formula; symmetry; functional; longitudinal wave velocity of the polycrystalline aggregate [km/s]; transverse sound velocity v_t of the polycrystalline aggregate [km/s]; Debye temperature from elastic wave velocities [K]; experiment
Pd6Cu2B; Fm-3m; MACE-MPA-0 (machine-learned potential); 4.486; 2.140; 296.6; -
Zn4N; Pm-3m; SevenNet-0 (machine-learned potential); 3.332; 1.204; 171.5; -
Mg2GdAu; I4/mmm; HSEsol; 3.682; 2.000; 243.2; -
TaFe4Cd; F-43m; MACE-MPA-0 (machine-learned potential); 5.313; 2.793; 389.4; -
MgZrCoIn; F-43m; SevenNet-0 (machine-learned potential); 4.472; 1.530; 198.6; -
pyrite-type SiP2; Pa-3; SevenNet-0 (machine-learned potential); 6.507; 3.266; 435.0; -
cadmium polonide; F-43m; PET-MAD-S 1.6 (machine-learned potential); 2.709; 1.248; 124.5; -
rocksalt indium mononitride; -; PET-OMAD-S (machine-learned potential); 5.988; 3.424; 487.1; InN (P63mc): Debye temperature = 660 K (298 K)